formula & symmetry & theory & mean atomic volume [Å³/atom] \\
\hline
MnRh$_{2}$Al$_{3}$ & No. 123 & HSE06 & 13.7 \\